S substituting for Si at the Σ9 (221)[1-10] symmetric tilt grain boundary in fluorite CoSi2, 0.79 solute atoms per nm² by r2SCAN (remark: not checked against measurements) => segregation energy from the same sort of site in bulk CoSi2 (negative if bound) (most stable site) -0.81 eV